Simulation summary

Compound  Symmetry  Case  Theory  Remark  Result
amorphous gallium-zinc oxide (5:1 Ga:Zn)  -  Zn atom (with a share of the trapped electrons; neighbours O at 1.93, 2.00 and 2.12 Å; nearest metal Ga at 2.58 Å; 1.67 Å from the defect) at an O vacancy with one H 2.4 Å away (charge -1; as H on metal; the missing O was bonded to 2 Ga and 1 Zn; the metals nearest to the vacant site are Ga at 1.5 Å, Zn at 1.7 Å, Ga at 2.1 Å, Ga at 2.6 Å and Ga at 2.9 Å)  HSE06 ΔSCF on r²SCAN geometries  not checked against measurements; a learned potential made the glass; metals trap two of the electrons; without the cell's charged background, about 0.2 eV higher per unit of positive charge  Zn 2p XPS binding energy shift vs. the mean over Zn atoms in the defect-free film -0.51 eV
W  Pm-3n  Ge on W's site, the lowest of the inequivalent sites  PBEsol on r²SCAN geometries  not checked against measurements  Ge defect formation energy (reference: elemental bulk Ge) 0.66 eV
SiI3OCH(CH2N(CH3)2)(CH3) adsorbed on Ni/Si-terminated NiSi(010) (axes b < a < c)  -  -  rev-vdW-DF2  this method missed its lab check; the surface itself rearranges  E_ads (negative if bound) -1.81 eV; formation energy (against CH4(g), NH3(g), H2O(g), SiH4(g), HI(g) and H2(g)) -0.17 eV
Si-N bond-breaking reaction in wet etching of silicon nitride (modeled as a SiH(OH)2-NHSiH3 cluster) by aqueous HF2⁻ with NH4⁺  -  3 additional explicit water molecules, 1 M preassociated etchant, associative pathway  LC-ωPBE-D3(BJ)/SMD//B3LYP-D4  this method missed its lab check; the change with temperature is unreliable; ωB97M-V's Si-N barriers are far below those from measured etch rates  common logarithm of the transition-state theory (TST) rate per bond per second with 1 molar pre-associated etchant at 80 °C 4.2
alpha-Al2O3  R-3c  Hf on Al's site next to a vacancy of Al, charge -2  r²SCAN  such values missed their lab check  O 1s BE(defective) − BE(pristine), initial state only, single atom, higher-valued of 2 kinds of site at 2.7 Å from the defect centre -0.35 eV; initial-state ΔBE(O 1s) vs. defect-free crystal (single atom at r = 3.0 Å from defect center) -0.99 eV; initial-state ΔBE(O 1s) vs. defect-free crystal (single atom at r = 3.2 Å from defect center) -1.41 eV; initial-state ΔBE(O 1s) vs. defect-free crystal (single atom at r = 3.5 Å from defect center) -1.89 eV; initial-state ΔBE(O 1s) vs. defect-free crystal (single atom at r = 3.9 Å from defect center) -0.07 eV; initial-state ΔBE(O 1s) vs. defect-free crystal (single atom at r = 4.1 Å from defect center) -1.88 eV
amorphous Ga-Zn oxide (Ga:Zn = 1:2)  -  Zn atom (bonded to 3 O; to 4 O without the defect; 2.74 Å from the defect) at an O vacancy (charge +2; the missing O was bonded to 1 Ga and 3 Zn; nearest metals Zn at 2.5 Å, Zn at 2.7 Å, Zn at 2.8 Å, Zn at 2.9 Å and Ga at 3.0 Å)  r²SCAN  not checked against measurements; a learned potential made the glass; includes a lasting rearrangement of the glass; without the cell's charged background, about 0.2 eV higher per unit of positive charge; with the core hole its sign may differ  initial-state Zn 1s core-level binding energy shift relative to the Zn average in the defect-free film 0.82 eV; initial-state Zn 1s core-level shift (CLS) from the same atom's binding energy in the pristine structure 0.52 eV
monolayer AgLaP2Se6 in the CuInP2S6 structure  -  homogeneous polarization reversal with the lattice held fixed  DFT-LDA  not checked against measurements  Eb for polarization reversal 261.23 meV per 10-atom cell
amorphous HfO2 with 6.7 F per nm²  -  Cl atom (bonded to 2 Hf of the surface) of reacted Si2Cl6 (split into Cl5FSi2 (with F from the slab, on Hf) and Cl (on Hf)), coverage 0.84 per nm²  PBEsol ΔSCF on r²SCAN+rVV10 geometries  not checked against measurements; one small patch, and a learned potential made the glass; the surface is metastable, as it has a lower form; other products may be lower  Cl 2p3/2 BE shift (reference: Cl attached to Si in Si2Cl6 vapor) -1.86 eV
β-Si3N4(0001) termination carrying 6.0 NH2 + 6.0 NH per nm²  -  Ti atom (in Cl3H5HfN3Ti; bonded to 2 N and 3 Cl, and to N of the surface) of the adsorbed product of the step Hf-N-H* + TiCl4 → Hf-N-TiCl3* + HCl (earlier: HfCl4 binds at N-H and loses Cl as HCl, then NH3 replaces the grafted group's Cl with NH2, releasing HCl (three times)), adsorbate coverage of 0.67 per nm²  r²SCAN ΔSCF on r²SCAN+rVV10 geometries  not checked against measurements; the product may have lower forms; less sure for a transition metal in a compound  initial-state contribution to the Ti 2p3/2 core-level shift relative to Ti bonded to 4 Cl in gas-phase TiCl4 -2.99 eV
tantalum mononitride  P-62m, #189  cleavage fracture on (11-20) planes, ε-phase, cut across an interplanar spacing of 1.58 Å, terminations N and Ta  RPBE on rescaled r²SCAN geometries  not checked against measurements; may be of another magnetic state  unrelaxed work of separation (both surfaces combined) 5.45 J m⁻²; maximum traction under rigid separation (estimated at the r2SCAN peak-traction opening) 49.3 GPa
free-standing (11-20) film of 12 cation layers cut from hexagonal (P-3m1) La2O3  -  indices defined for lattice constants 3.9, 3.9, 6.1 Å, nothing adsorbed  r²SCAN+rVV10  not checked against measurements  effective coordination number in cation layer 1 from the surface, averaged over both faces 4.1; effective coordination number in cation layer 2 from the surface, averaged over both faces 6.4; effective coordination number in cation layer 3 from the surface, averaged over both faces 6.1; effective coordination number in cation layer 4 from the surface, averaged over both faces 5.8; effective coordination number in cation layer 5 from the surface, averaged over both faces 6.0; effective coordination number in cation layer 6 from the surface, averaged over both faces 6.0
amorphous InGaZnO4 of low density (4.75 g/cm³)  -  H on metal at an O vacancy holding one H (charge -1; with two electrons trapped on metals)  HSE06 on r²SCAN geometries  such values missed their lab check, which had only other elements; a learned potential made the glass; most sites may ionize in a larger cell; some sites aren't minima in HSE06; some sites include a lasting rearrangement of the glass; most sites are probably less stable than at charge +1  site-averaged ²H NMR quadrupolar coupling magnitude C_Q (26 sites) 0.071 MHz; ²H nuclear quadrupole coupling constant C_Q (absolute value, minimum over 26 sites) 0.047 MHz; magnitude of the ²H NQCC C_Q, highest of 26 sites 0.101 MHz; 1σ spread in the magnitude of C_Q(²H) across 26 sites 0.013 MHz; site-averaged ²H quadrupolar coupling magnitude abs(C_Q) over 6 sites bonded to 1 Ga 0.074 MHz
bixbyite In2O3  Ia-3  Y on In's site, C2-symmetric In site, charge +2, no free-carrier scattering, 1e20 defects/cm³  PBEsol (partly with r²SCAN force constants) + T-matrix and Boltzmann transport  the same calculation in r2SCAN missed its lab check on dopants that give free carriers; the defect's scattering is probably a little low  LTC at 300 K with the defect modelled solely by changes in interatomic force constants 10.6 W m⁻¹ K⁻¹
amorphous In-Zn oxide (In:Zn = 1:5)  -  O atom (bonded to 1 In and 3 Zn; 2.94 Å from the defect) at an O vacancy (charge +2; the missing O was bonded to 1 In and 3 Zn; nearest metals Zn at 1.7 Å, Zn at 1.9 Å, Zn at 2.5 Å, In at 2.7 Å and Zn at 3.3 Å)  HSE06 on r²SCAN geometries  such values missed their lab check; a learned potential made the glass; includes a lasting rearrangement of the glass  ¹⁷O quadrupolar coupling constant C_Q 2.63 MHz
ruthenium monosilicide  Pm-3m, #221  V_Si–Ar complex, Ar with 8 Ru and 6 Si neighbors  r²SCAN  -  shortest Ar-Ru interatomic distance 2.68 Å; shortest Ar-Si interatomic distance 2.95 Å; off-center displacement of Ar from the vacancy at the nearest ideal Si site 0.00 Å
α-cristobalite SiO2(101) slab bearing 4.9 single silanols (≡Si-OH) per square nanometer of surface  -  band of the O-H stretch of weakly hydrogen-bonded OH bonded to Si (one mode per cell) at the reacting site before the step O-MoCl4* + H2O → O-MoCl3(OH)* + HCl (earlier: MoCl5 binds at O-H and loses Cl as HCl), 1.6 nm² per periodic cell  rev-vdW-DF2  such values missed their lab check in r2SCAN+rVV10  harmonic normal-mode frequency 3540 1/cm